Computed values

A Ga atom (bonded to 4 O; 3.22 Å from the defect) at an O vacancy holding two H (charge 0; as two H on metals; the missing O was bonded to 3 Ga; nearest metals Ga at 1.9 Å, Ga at 2.3 Å, Ga at 2.4 Å, Ga at 2.9 Å and Ga at 3.0 Å) in amorphous In-Ga oxide (In:Ga = 1:2) was studied in DFT (r2SCAN) (remark: not checked against measurements; a learned potential made the glass; with the core hole its sign may differ), where its initial-state Ga 1s binding-energy shift (relative to its element's mean in the defect-free film) equals -0.26 eV and its initial-state Ga 1s binding-energy shift (relative to the same atom without the defect) equals 0.09 eV.